* Ir16Sr7LiO48 (space group P31m, trigonal): r2SCAN shear modulus 37 GPa, Young's modulus 98 GPa